- α-cristobalite SiO2(101) surface with 4.9 single silanol groups per nm², band of the rock of CH3 bonded to Si (the highest in wavenumber of 3 such; 3 modes per cell) at the reacting site before the step O-SiMe3* + HfCl4 → O-HfCl3* + SiMe3Cl (earlier: SiMe3(NMe2) binds at O-H and loses NMe2 as HNMe2), 1.6 nm² cell: r²SCAN+rVV10 band composition (share of the assigned motion) 68 %